Computed values

formula	system	functional	remark	result
bare Ru(0001) slab	reaction Hf(NMe2)4 → C8H23HfN4* + H* (by C-H scission; Hf(NMe2)4 = tetrakis(dimethylamido)hafnium) at a full inhibitor layer of butylphosphonic acid (bound by BuPO3H2 → PC4H10O3* + ½ H2; 5.7 per nm²), 1.57 nm² surface unit cell	r2SCAN+rVV10	not checked against measurements; a surface atom is drawn up, over an unknown barrier; from a constrained structure, not a true saddle; its electronic state is in doubt; the reference layer relaxed to a lower form	ETS − E(separated reactants) 8.15 eV; activation barrier relative to the adsorbed state 8.83 eV; increase in TS energy caused by the inhibitor, relative to the uninhibited surface, each at its best site 11.73 eV
OH-terminated amorphous Al2O3 (7.2 OH nm⁻²)	reaction O-H* + MoCp2H2 → O-MoH2(C5H5)* + CpH (MoCp2H2 = bis(cyclopentadienyl)dihydridomolybdenum) at a full inhibitor layer of acetylacetone (enol) (bound by Hacac + OH* → C5H7O2* + H2O; 3.6 per nm²), less one molecule per cell,, 1.11 nm² surface unit cell	HSE06-D3(BJ)//r2SCAN+rVV10	not checked against measurements; an unconfirmed saddle; one patch of a glass that a learned potential made; the slab has a lower form	ETS − E(separated reactants) 2.12 eV; activation barrier relative to the adsorbed state 2.82 eV; increase in TS energy caused by the inhibitor, relative to the uninhibited surface, each at its best site 1.47 eV
methylated amorphous SiO2 (a model of SiOCH), with 2.8 Si-CH3 and 1.4 OH per nm²	reaction O-[C3H9Si]* + Si2Cl6 → O-Si(SiCl3)Cl2* + [C3H9Si]Cl at a full inhibitor layer of (dimethylamino)trimethylsilane (bound by SiMe3(NMe2) + H* → SiC3H9* + C2H7N; 0.7 per nm²), 1.45 nm² cell	HSE06-D3(BJ)//r2SCAN+rVV10	not checked against measurements; an unconfirmed saddle; one patch of a glass that a learned potential made; the slab may have a lower form	ETS − E(separated reactants) 1.89 eV; activation barrier relative to the adsorbed state 2.57 eV
amorphous Si3N4 with 4.3 NH2 and 4.3 NH per nm²	reaction [C2H3O2]* + WF6 → F* + [C2H3O2]WF5 at a full inhibitor layer of acetic acid (bound by AcOH + NH2* → C2H3O2* + NH3; 4.3 per nm²), 1.16 nm² cell	optB88-vdW//r2SCAN+rVV10	not checked against measurements; a higher saddle may lie on the way; from a constrained structure, not a true saddle; its edge-sharing tetrahedra may be unusually reactive; one patch of a glass that a learned potential made; the slab has a lower form	ETS − E(separated reactants) 0.82 eV; activation barrier relative to the adsorbed state 1.39 eV